Formula, System, Method, Remark, Result
W(110) (clean surface), "reaction [C2H3O2]* + Hf(NO3)4 → NO3* + [C2H3O2]Hf(NO3)3* at a full inhibitor layer of acetic acid (bound by AcOH → C2H3O2* + ½ H2; 7.4 per nm²), 1.48 nm² cell, gas at 10 Pa", transition-state theory on rev-vdW-DF2//r²SCAN+rVV10, "not checked against measurements; from a constrained structure, not a true saddle; its electronic state is in doubt; the adsorbed precursor is ionized, so this holds only at about one per cell; the final products' energy is unknown; with estimated vibrations", "log10 of the net turnover frequency in s⁻¹ at 150 °C, neglecting competing reactions -47.2; log10 of the net turnover frequency in s⁻¹ at 250 °C, neglecting competing reactions -38.7; log10 of the net turnover frequency in s⁻¹ at 350 °C, neglecting competing reactions -32.9"
scission of surface-bound BHN(CH3)2 into surface-bound N(CH3)2 and BH on Mo(321), -, harmonic transition-state theory on RPBE//rev-vdW-DF2, -, "log10(kf/s⁻¹) at 200 °C 6.3; log10(kf/s⁻¹) at 300 °C 7.6; log10(kf/s⁻¹) at 400 °C 8.5; log₁₀(k_−1/s⁻¹), reverse step, per site with θ = 1 for each reacting adsorbate, T = 300 °C 2.9"